Computed values

| Formula | Case | Theory | Smallest H-acceptor separation among surface-donated O-H···N hydrogen bonds [Å] | Maximum adsorption-induced C–N bond length change [Å] |
|---|---|---|---|---|
| NMe3 adsorbed on α-cristobalite SiO2(101) with 4.9 single silanols per nm² | intact molecule, surface coverage 0.61 nm^-2 | r²SCAN+rVV10 | 1.54 | 0.016 |